| compound | method | remark | result |
|---|---|---|---|
| H_O (one H on an O site) in amorphous In-Si-Zn oxide with In:Si:Zn = 3:1:2 | HISS | a learned potential made the glass; not checked against measurements; leaves out levels buried in the valence band; some of its traps are shallow in r2SCAN, and may ionise in a larger cell | σ of the occupied KS defect level over sites, charge -1 0.39 eV |
| V_O in amorphous In-Mg-O (In:Mg = 5:1 at. ratio) | DD-PBE0 | a learned potential made the glass; leaves out levels buried in the valence band; some of its traps are shallow in r2SCAN, and may ionise in a larger cell | σ of the occupied KS defect level over sites, charge 0 0.37 eV |